When the (110) surface of RhSn (space group P213) is calculated with r2SCAN, the surface energy is 1.13 J/m2.
We ran r2SCAN on the (111) surface of Sr3Y5Pt8 (space group Pm-3m, No. 221) and found that its surface energy is 1.04 J/m2.